When the lanthanum antimonide La2Sb (I4/mmm) (wavelength: 520, thickness: 10) is calculated with r²SCAN+rVV10, for the best-conducting or the mean polarisation (remark: above a zero of ε1 at 2.02 eV that is too damped to count), the lowest plasmon energy for the most conductive or the average polarisation is 11.50 eV.

When Ta5GeB2 (I4/mcm) is calculated with r²SCAN, for the best-conducting or the mean polarisation (remark: above a zero of ε1 at 0.64 eV that is too damped to count), the lowest plasmon energy for the most conductive or the average polarisation is 22.25 eV.

We ran PBEsol, for the best-conducting or the mean polarisation on the scandium zinc nitride Sc2ZnN (P6_3/mmc) (wavelength: 633, thickness: 10) and found that its lowest plasmon energy for the most conductive or the average polarisation is 2.01 eV.

When Nb8Fe intermetallic (R-3) (wavelength: 633, thickness: 10) is calculated with r²SCAN+rVV10, for the best-conducting or the mean polarisation (remark: above a zero of ε1 at 4.18 eV that is too damped to count), the lowest plasmon energy for the most conductive or the average polarisation is 11.57 eV.

We ran r²SCAN, for the best-conducting or the mean polarisation on Al2Hf4CN (P-3m1) (remark: above a zero of ε1 at 1.15 eV that is too damped to count) and found that its lowest plasmon energy for the most conductive or the average polarisation is 17.34 eV.

When HfSBr (Pmmn) is calculated with r²SCAN+rVV10, for the best-conducting or the mean polarisation, the lowest plasmon energy for the most conductive or the average polarisation is 2.46 eV.

We ran PBEsol, for the best-conducting or the mean polarisation on Co7Ni3 (Amm2) (wavelength: 555, thickness: 10) (remark: above a zero of ε1 at 10.49 eV that is too damped to count) and found that its lowest plasmon energy for the most conductive or the average polarisation is 11.60 eV.

When HfSn2 (P6222) is calculated with r²SCAN+rVV10, for the best-conducting or the mean polarisation (remark: above a zero of ε1 at 0.92 eV that is too damped to count), the lowest plasmon energy for the most conductive or the average polarisation is 14.94 eV.

When Heusler AlNi2Sc is calculated with r²SCAN+rVV10, for the best-conducting or the mean polarisation (remark: above a zero of ε1 at 1.90 eV that is too damped to count), the lowest plasmon energy for the most conductive or the average polarisation is 15.57 eV.

When MnSn4 (I4/mmm) is calculated with r²SCAN+rVV10, for the best-conducting or the mean polarisation, the lowest plasmon energy for the most conductive or the average polarisation is 13.89 eV.

We ran r²SCAN, for the best-conducting or the mean polarisation on CrB-type vanadium monoboride (Cmcm) (remark: above a zero of ε1 at 0.94 eV that is too damped to count) and found that its lowest plasmon energy for the most conductive or the average polarisation is 12.03 eV.

When the zirconium ruthenium oxide Zr3RuO (Cmcm) is calculated with r²SCAN, for the best-conducting or the mean polarisation (remark: above a zero of ε1 at 0.40 eV that is too damped to count), the lowest plasmon energy for the most conductive or the average polarisation is 9.97 eV.